DFT results

* BaK₂S₂ [P-3m1, trigonal]: DFT (PBEsol) effective mass of electrons 0.32 m0